Y₂Ni₃GaSi₄ [P4̄m2] was studied in r²SCAN, where its Ga 4p PDOS per atom integrated over occupied states equals 2.4, its band center ε_4p − E_F of occupied Ga states equals -4.88 eV, its Si 3p PDOS per atom integrated over occupied states equals 3.0 and its band center ε_3p − E_F of occupied Si states equals -3.93 eV.